* cubic Sc₂PtSn (space group Fm3̄m): r2SCAN mass per unit volume 8.35 g/cc, energy relative to competing phases 170 meV per atom, E_coh per atom 5.12 eV per atom, DOS(EF) 0.57 per eV per atom
* orthorhombic CaCo₂Mn₂O₈ (space group Imm2): Boltzmann equation in r2SCAN+U wave-like tunneling fraction of the lattice thermal conductivity at 300 K from the Boltzmann transport equation with r2SCAN+U 2.82 %, mean fractional linewidth ⟨Γ/ω⟩ at T = 300 K from the r2SCAN+U phonon Boltzmann equation 1.06 %
* monoclinic Ti₂V₃C₅ (space group C2/m): r2SCAN enthalpy of formation -0.7 eV per atom
* CaYAlO4 (space group I4mm): r2SCAN volume 11 Å3/atom
* LiNb2B6 (space group P6/mmm), (10-11) surface: r2SCAN+rVV10 surface formation energy 2.9 J m⁻²
* tetragonal Nb₅S₂ (space group I4/mmm), (001)-oriented surface: r2SCAN+rVV10 surface formation energy 0.4 J m⁻²
* Sm4RhIn (space group F-43m): isotropic Eliashberg theory in PBEsol isotropic Migdal–Eliashberg critical temperature 0.4 K
* rhombohedral ErAl₃Ge₃ (space group R3̄): HSE06 volume 22 Å3/atom
* monoclinic Ta₂Mo₂C₃ (space group C2/m): r2SCAN shear modulus G 143 GPa, elastic modulus (E) 360 GPa
* rhombohedral Sb₃SiSe₆ (space group R3), wavelength: 1400, thickness: 10: r2SCAN yellowness (b*) -3, chroma in the L*a*b* color space 3, solar absorptivity of a planar surface 58 %, light transmittance τv of a layer of thickness 10 nm under daylight illumination 27 %, spectral width of the hyperbolic region 0.00 eV, reflectivity difference ΔR between polarisations at λ = 1400 nm 11 points
* trigonal Y₃Bi₂Te (space group P3̄m1): r2SCAN r2SCAN square-wire resistivity ρ (w = 8 nm, T = 300 K) 59.9 micro-ohm cm
* monoclinic Li2ZrO3 (space group C2/c): a photodiode's simulation (drift-diffusion, with HSE06's gap and AMSET on r2SCAN's bands) photodiode cut-off frequency 2.82 GHz, product of 3 dB bandwidth and QE 2.82 GHz, photocurrent density at saturation 629.3 A/cm², quantum efficiency η at λ = 193 nm 100 %
* orthorhombic AgCdSeF (space group Pmma): r2SCAN mass per unit volume 6.49 g/cc, energy relative to competing phases 214 meV per atom, E_coh per atom 2.80 eV per atom, DOS(EF) 0.03 per eV per atom
* Y5Re2O12 (space group C2/m): r2SCAN volume 13 Å3/atom
* orthorhombic Nd₄Pd₃Ga (space group Pmm2): r2SCAN enthalpy of formation -0.8 eV per atom
* argyrodite Cu₈SiS₆: r2SCAN shear modulus G 29 GPa, elastic modulus (E) 77 GPa
* tetragonal LaZnPO (space group P4/nmm): AMSET without the carriers' screening of phonons (r2SCAN's bands fitted to HSE06's, with spin-orbit coupling) μp at 600 K from AMSET 12 cm² V⁻¹ s⁻¹, maximum p-type power factor at 600 K from AMSET 11.7 μW/(cm K²), AMSET-predicted Seebeck coefficient α at nh = 10¹⁹ cm⁻³ and T = 600 K 419 μV K⁻¹, ZT_max (p-type, T = 600 K, κph assumed) 0.47, hole drift mobility along the second-best axis at T = 600 K from AMSET 17 cm² V⁻¹ s⁻¹, polar optical phonon scattering rate of holes in the pure crystal at 600 K 212.6 per ps
* monoclinic Cu₂CdSnSe₂S₂ (space group C2), (100)-oriented surface: r2SCAN+rVV10 ionization potential (IP) 5.1 eV
* monoclinic Ag₂HgSiSe₂S₂ (space group C2), (100)-oriented surface: r2SCAN+rVV10 surface formation energy 0.4 J m⁻²
* olivine LiScGeO₄, (301)-oriented surface: r2SCAN+U surface formation energy 1.2 J m⁻²
* TaVB3 (space group Cmcm), (101) surface: r2SCAN surface formation energy 2.7 J m⁻²
* monoclinic NaTl₃Te₂ (space group C2/m): perturbation theory (r2SCAN) optical dielectric constant (AMSET input) 9.6
* monoclinic ZrTiC (space group C2/m): r2SCAN spectral width of the hyperbolic region 0.00 eV, chroma in the L*a*b* color space 6, perceptual lightness L* 71, redness (a*) 2, yellowness (b*) 5, smallest eigenvalue of the plasma frequency tensor 2.51 eV
* Sc3HfO (space group Pm-3m): PBEsol mass per unit volume 6.20 g/cc, energy relative to competing phases 120 meV per atom, DOS(EF) 1.41 per eV per atom
* cubic SrW₄O₁₂ (space group Im3̄m): r2SCAN mass per unit volume 7.43 g/cc, energy relative to competing phases 13 meV per atom, E_coh per atom 6.47 eV per atom, DOS(EF) 0.16 per eV per atom
* NiOsO4 (space group Cmmm): r2SCAN maximum on-site magnetic moment 1.43 μ_B, magnetization 0.18 T, absolute DOS spin polarization at EF 32 %, E(lowest non-FM order) − E(FM) 28 meV per magnetic atom
* rhombohedral Sc₂S (space group R3̄m): r2SCAN mass per unit volume 3.28 g/cc, energy relative to competing phases 47 meV per atom, E_coh per atom 5.04 eV per atom, DOS(EF) 0.71 per eV per atom
* half-Heusler ScRhTe: r2SCANh volume 20 Å3/atom
* cubic ordered Ba₀.₂₅Sr₀.₇₅O (space group Pm3̄m): PBE0 calculated VBM–CBM gap 4.7 eV
* tetragonal Rb₂CdSiSe₄ (space group I4̄2m): DD-r2SCANH with spin-orbit coupling calculated VBM–CBM gap 4.1 eV
* InGeO3 (space group P-31m): Boltzmann equation in the hybrid HSE06 κL,max/κL,min at 300 K (HSE06, BTE) 1.86, smallest eigenvalue of κ_lat (HSE06, phonon BTE, T = 300 K) 13.54 W/(m K), HSE06 average phonon linewidth-to-frequency ratio at 300 K 1.1 %, orientationally averaged κph at T = 300 K from the BTE with HSE06 force constants 21.30 W/(m K)
* monoclinic LiNi₄O₈ (space group C2/m), temperature: 300: Boltzmann equation in r2SCAN+U mean fractional linewidth ⟨Γ/ω⟩ at T = 300 K from the r2SCAN+U phonon Boltzmann equation 3.58 %, wave-like tunneling fraction of the lattice thermal conductivity at 300 K from the Boltzmann transport equation with r2SCAN+U 9.35 %